## baddeleyite-type hafnium(IV) oxide, Zr_Hf-V_O complex, O site surrounded by 4 Hf atoms averaging 2.20 Å away, m_tot(q = +1) = 1 μB, m_tot(q = 0) = 0 μB, q = +1 not in its ground-state configuration
HSE results
remark: the host also self-traps holes; such barriers missed their lab check, and real ones can be far lower
classical h⁺ capture barrier (CCD curve crossing, q_initial = 0): 2.02 eV
hole capture barrier from Marcus theory (initial charge state 0): 1.84 eV